{"formula": "cubic perovskite BaNbO3", "sg": "Pm-3m", "case": "(100) slab", "xc": "PET-MAD, on structures that it relaxed and DFT didn't", "remark": "on the BaO side of (100), with the saddle 1.09 eV below the gas", "dissociative adsorption barrier of gas-phase H2O (MLIP, on MLIP-relaxed structures) [eV]": 0.00}